- 4L-MoSe2 in the AbA-BcB-AbA-BcB configuration, site letters run upward through the stack, cations lowercase and anions uppercase: HSE06 on r2SCAN+rVV10 geometries (remark: not checked against measurements) electrostatic potential offset of layer 2 relative to layer 1 (averaged over each layer's atoms, layers labelled from the bottom) -37.1 mV, electrostatic potential offset of layer 3 relative to layer 2 (averaged over each layer's atoms, layers labelled from the bottom) 44.9 mV, electrostatic potential offset of layer 4 relative to layer 3 (averaged over each layer's atoms, layers labelled from the bottom) -52.8 mV
- Co [Fm-3m], N trapped at a vacancy, ferromagnetic, N next to 5 Co, including the vacancy's formation, N taken from NH3 with release of H2: RPBE (remark: not checked against measurements) E_sol (no ZPE) 2.82 eV, heat of solution with zero-point correction 2.41 eV
- polar orthorhombic (Pca21) Hf0.5Zr0.5O2 with Ca on 3.12% of the cation sites and compensating vacancies on 1.56% of the O sites, (001) film, -1% biaxial strain, one Zr16Hf15CaO63 SQS: r2SCAN+rVV10 volume per cation site 33.23 Å^3, average polar distortion amplitude per anion, measured from the fluorite positions 0.281 Å, mean in-plane stress (tensile positive) -4.7 GPa
- gaseous AsHBr2, name: dibromoarsine: ωB97M-V//ωB97X-D3(BJ) (remark: not checked against measurements) IE_ad 9.66 eV, vertical electron affinity 0.34 eV, electron affinity E(optimized neutral) − E(optimized anion) 1.91 eV, anion vertical electron detachment energy (VEDE) 3.94 eV
- orthorhombic TiSi2 [Fddd], iron in an interstitial position: optB86b-vdW on r2SCAN geometries (remark: not checked against measurements) heat of solution of Fe from bulk iron 1.19 eV
- bare NiSi(010), in the setting Pnma, whose b is the shortest axis, surface Si atom (bonded to 4 Ni and Si, and to O of the adsorbate; 0.1 Å above the adsorbate-free surface's top heavy atom) beside reacted N2O (split into N2 (on Ni) and O (on Si)), coverage 0.89 per nm²: r2SCAN ΔSCF on r2SCAN+rVV10 geometries (remark: its lab check passed, but had no case like this; the thin slab distorts; the surface is metastable, as it has a lower form; other products may be lower) Si 2p3/2 BE (vs. EF, one-point calibration to experiment) 99.90 eV, binding energy offset of the silicon 2p3/2 photoemission peak from the substrate's own peak 0.33 eV, Si 2p3/2 BE shift from the substrate line (initial-state part only) 0.15 eV, Si 2p3/2 core-level shift from the substrate line (final-state part only) 0.18 eV
- adsorbate-free MgO(100), etch step *OH + *OH → *O + H2O(g) (H2O forming from OH and a neighbouring OH; once the site has reacted with 2 HF), supercell cross-section 1.41 nm²: r2SCAN+rVV10 (remark: not checked against measurements; a better way to the gas may need less) E_des of the gaseous product 1.57 eV
- GaN (P63mc) with Zn on 6.25% of the Ga sites (2.7×10²¹ cm⁻³), periodic array of neutral dopants, at the undoped r2SCAN lattice, no spin-orbit coupling: LAK on r2SCAN geometries (remark: not checked against measurements) distance of EF below the VB edge (undoped host, equal number of holes, jellium countercharge) 0.264 eV
- H-covered 4H-SiC(000-1), reaction AlCH3(g) + H* → AlH(CH3)* (insertion in a surface bond) at a surface C atom, periodic surface cell, 0.98 nm²: transition-state theory on HSE06-D3(BJ)//r2SCAN+rVV10 (remark: not checked against measurements) log10 of the number of barrier crossings per second per free site from the gas at 1 Torr, 1100 °C -2.1, log10 of the number of barrier crossings per second per free site from the gas at 1 Torr, 1350 °C -1.1, log10 of the number of barrier crossings per second per free site from the gas at 1 Torr, 1600 °C -0.4, log10 of the rate constant in s⁻¹ from the adsorbed state at 1100 °C 5.4, log10 of the rate constant in s⁻¹ from the adsorbed state at 1350 °C 6.4
- cubic Al3Sc [Pm-3m], tantalum at the aluminum position: PBEsol on r2SCAN geometries (remark: not checked against measurements) E_sol(Ta), μ_Ta = E_bulk(Ta), μ_Al = E_bulk(Al) 1.28 eV
- VH + O⁻ channel of DEA to gaseous V(O)H: r2SCAN-D4//ωB97X-D3(BJ) (remark: not checked against measurements) Eth (thermochemical, 0 K) 4.97 eV
- amorphous InGaZnO4 with a low mass density of 4.75 g cm⁻³, O atom (bonded to 2 In and 1 Ga; 3.07 Å from the defect) at an O vacancy (charge +2; the missing O was bonded to 3 In and 1 Ga; nearest metals In at 2.4 Å, In at 2.6 Å, Ga at 2.7 Å, In at 3.0 Å and Zn at 3.6 Å): r²SCAN (remark: such values missed their lab check; a learned potential made the glass; the structure isn't a minimum in HSE06; includes a lasting rearrangement of the glass) ¹⁷O quadrupole coupling constant (C_Q) 2.78 MHz, quadrupolar asymmetry 0.39
- N on O's site in amorphous In-Zn oxide (In:Zn = 1:3), at an O site originally bonded to Zn at 1.98 Å, Zn at 2.03 Å, Zn at 2.04 Å, In at 2.06 Å: r²SCAN (remark: a learned potential made the glass; not checked against measurements, and a related check on crystals missed; the RPA puts such levels lower in energy; one site in one model) transition level (1+/1-) below Ec 0.33 eV
- added Co atom in a-TiO2, for q = +3, averaged over cells with only the lowest-energy site of each counted: r²SCAN (remark: a learned potential made the glass) q_Bader(Co) 1.65 e, total spin moment M_tot 3.3 μ_B
- cubic Ir [Fm-3m], shear displacement of 1/6[11-2] across the (111) slip plane, ε∥ = +2% (biaxial, in-plane, tension positive): r²SCAN (remark: not checked against measurements) γus (normal relaxation only) 716 mJ/m², normalised shear displacement at the peak of the γ-line, out-of-plane relaxation only 0.57, ideal shear strength (atoms relaxed only normal to the slip plane) 12.59 GPa, generalised stacking fault energy at complete slip, with relaxation restricted to the normal direction 384 mJ/m²
- diamond cubic Si, aluminum substitutional next to nickel in an interstitial position, charge 0, spin 1/2, about Cs symmetry, nucleus: Si with 4 Si at 2.34 to 2.45 Å and 1 Ni at 2.38 Å, 2.38 Å from the atom with the most spin, mean of 2 alike: r2SCAN on HSE06 geometries net spin within the atom's Voronoi cell 0.002 electrons
- otherwise hydrogen-covered silicon (001)-(2×1) surface, reaction GeH4(g) → GeH3* + H* (dissociative adsorption; GeH3 goes to the Ge atom and H to the Si atom) at the two atoms of one dimer (bare Si and bare Ge), periodic surface cell, 2.36 nm²: r2SCAN+rVV10 interatomic distance of the newly created Ge-Ge bond in the reaction product 2.42 Å, H-Si bond length of the newly formed bond in the product 1.49 Å
- bare WC(0001), ending in W, reaction Ru(EtCp)2 → C14H17Ru* + H* (by C-H scission; Ru(EtCp)2 = bis(ethylcyclopentadienyl)ruthenium) at a full inhibitor layer of aniline (bound by aniline → C6H6N* + ½ H2; 3.4 per nm²), simulation cell cross-section 0.88 nm²: r2SCAN+rVV10 (remark: an unconfirmed saddle; other bonds change too) partial charge of the reacting W atom at the transition state from Bader analysis 1.04 e, partial charge of the reacting C atom at the transition state from Bader analysis -0.25 e, partial charge of the reacting H atom at the transition state from Bader analysis -0.21 e
- H/Ge(100)-(2×1) at one H per dimer atom, reaction Ge-H* + GeH4 → Ge-GeH3* + H2, simulation cell cross-section 1.28 nm²: ωB97M-V//r2SCAN+rVV10 (remark: r2SCAN+rVV10 missed its lab check on barriers; other bonds change too) transition-state energy relative to the adsorbed state 2.31 eV, ETS relative to the separated reactants 2.03 eV
- an O vacancy in a stack of monoclinic ZrO2(010) between TiN(001) electrodes, 2.0 Å from the electrode's outer plane at interface 2, at a site bonded to 1 Ti + 2 Zr, 9.2×10¹³ per cm²: LAK (remark: one site in one model; includes a wider rearrangement of the stack; not checked against measurements) E_f at the electrode's EF (O2 molecule reference) 5.16 eV, scavenging energy to move this site's O into the electrode (negative if favourable) (on an inner site of the electrode's N in its middle plane, which is pushed towards the interface or into it) 6.80 eV, energy cost of moving oxygen from this site into an existing nitrogen vacancy in the electrode (negative when favourable) 0.69 eV, O transfer energy from this site to the nearer interface (negative = favourable) -0.60 eV
- CF2 adsorbate on a hydroxylated monoclinic HfO2(-111) surface with terminal and bridging OH coverages of 2.3 and 2.3 per nm², respectively, coverage 0.76 × 10¹⁴ cm⁻², molecular state: r2SCAN+rVV10 (remark: at best metastable, as a reacted form is lower in r2SCAN+rVV10; a bond of the surface opens) total Bader charge summed over the adsorbate atoms, net of nuclear charge -0.10 e, ΔE_vac on adsorption 0.35 eV
- amorphous Ta2O5 with 4.7 OH per nm², reaction O-H* + MoO2Cl2 → O-MoO2Cl* + HCl, 1.27 nm² cell: r2SCAN+rVV10 (remark: not checked against measurements; one patch of a glass that a learned potential made; other bonds change too; the slab has a lower form) reaction energy with the products still adsorbed, referenced to the separated reactants -1.27 eV, reaction energy to the fully separated products, referenced to the separated reactants -0.87 eV, ΔE_des (gaseous product) 0.40 eV
- Pd [Fm-3m], S trapped at a vacancy, vacancies in equilibrium, under 1 bar each of H2S and H2, if no compound forms: PBEsol on rescaled r2SCAN geometries (remark: not checked against measurements; run without spin, though r2SCAN would give the crystal moments) base-10 logarithm of the solid solubility of sulfur at 100 °C in atoms per matrix atom -2.2
- aqueous cleavage of the Si-C bond of SiF-CH2 at a corner of the cage Si4(CH2)6, whose other corners bear H (a cluster model of SiC) by water, in neat water with 3 additional explicit waters, associative route: r2SCAN-D4/SMD//B3LYP-D4 (remark: this method missed its lab check; in ωB97M-V/SMD it lies below a neighboring minimum, so is no barrier from that side) ΔG(separated reactants → TS2) at 25 °C with 2 H transfers in TS2 132.9 kJ/mol